Simulation summary

When the neutral Ir vacancy (VIr) (next to 10 Ir and 2 Zr) in ZrIr7 [Fm-3m, cubic] (32-atom cell, Ir-rich) is calculated with PBEsol (remark: doubtful), the defect formation energy is 2.27 eV.